crystal	symmetry	system	method	remark	substitution energy E_sub [eV]
GeSi7	P1, #1	substitutional Sb on the Si site (site 6 of 14), 1 in 28	LDA	doubtful: it includes the strain energy of another functional's geometry	0.85
chalcopyrite BCuSe2	-	substitutional Bi on the Cu site, 1 in 10	LDA	doubtful: it includes the strain energy of another functional's geometry	4.24
As2Cu2O7	C2/c, #15	substitutional Cl on the O site (site 1 of 4), 1 in 28	GGA-PBEsol	not the ground state	1.85
La3ScO6	Cmc21	P substituting for O (site 1 of 4), 1 in 24	r²SCAN	-	6.93